| Formula | Space group | System | Method | Remark | Mean electron mass [m_e] | lab value |
|---|---|---|---|---|---|---|
| GeSiN₂O | P2₁ | - | DFT-PBE | - | 0.42 | - |
| W4SeS7 | Cm | -2.4% biaxial strain in the (100) plane, other dimensions held | GFN1-xTB (tight binding) | doubtful | 0.59 | - |
| ordered Hf₀.₅Zr₀.₅O₂ | R3̄m | - | AM05 | - | 0.83 | - |
| Zn₃CdS₂Te₂ | P4̄m2 | under biaxial strain of +1.6% in the (001) plane, other dimensions fixed | DFT-PBE | - | 0.08 | - |
| Ruddlesden-Popper SnSr₂O₄ | I4/mmm | - | PBEsol+D3 | - | 0.35 | - |
| CaZrO2I2 | P4mm | - | DFT-PBE | - | 0.78 | - |
| tin oxide (SnO₂) | - | nanosheet, in-plane uniaxial ε = -1%, ⊥ shortest lattice translation | DFT-PBE | - | 0.36 | - |
| 6H-SiC | - | - | DFT-PBE | - | 0.50 | electron mass = 0.61 m_e (6H) |
| TiAlPbLaO₆ | P4₂/mmc | -1% (001) biaxial strain | DFT-r2SCAN | doubtful | 1.44 | - |
| MgCdSn2O6 | R3 | -1% biaxial strain in the (0001) plane | DFT-PBEsol | - | 0.23 | - |
| HfTi3O8 | C2/m | -0.75% uniaxial strain along [001] | WC | doubtful | 0.91 | - |
| Mg4S3Te | Pm | +2.25% uniaxial strain along [010] | DFT-r2SCAN | - | 0.26 | - |
| tin cadmium selenide (SnCdSe₂) | - | nanosheet, +3% uniaxial strain along the shortest lattice vector, other dimensions fixed | WC | - | 0.33 | - |
| tantalum oxide (Ta₂O₅) | Pmmn | - | DFT-r2SCAN | - | 0.46 | - |
| scandium barium niobium oxide (ScBa₂NbO₆) | P4/mmm | +3% (001) biaxial strain | DFT-PBEsol | doubtful | 0.46 | - |
| lead scandium tantalum oxide (Pb₂ScTaO₆) | P4/mmm | external pressure of 8 GPa | DFT-PBE | doubtful | 0.45 | - |